monoclinic ordered Cs₀.₅Rb₀.₅FeTe₂ (C2) was studied in r2SCAN+rVV10, where its ΔHf equals -0.65 eV/atom.

tetragonal CdMnO₂ (P4/mmm) (start: r²SCAN) was studied in DFT (r2SCAN), where its starting DFT (r2SCAN) gap for G0W0 equals 0.41 eV.

CeOs2Si2 (I4/mmm) was studied in r2SCAN meta-GGA, where its max. atomic moment equals 0.80 Bohr magnetons, its Js equals 0.13 T, its magnitude of the spin polarization at the Fermi level equals 41 % and its lowest energy among non-FM spin configurations, referenced to FM equals 18 meV per magnetic atom.

Within r2SCAN+rVV10, tetragonal ordered Hf₀.₅Zr₁.₅O₃Te (P4mm) is found to have a magnetization M of 0.00 μB/atom.